Calculated properties

We ran rev-vdW-DF2 on Si₃H₈* on Si-terminated C54-TiSi₂(111) with 3.7 preadsorbed N(CH₃)₂* per nm² (1.36 nm² cell) (remark: an adsorbed state may be short-lived; it may split as it lands) and found that its length of the longest Si-H bond within the adsorbed species is 1.50 Å and its Si–Si bond length in the adsorbate is 2.35 Å.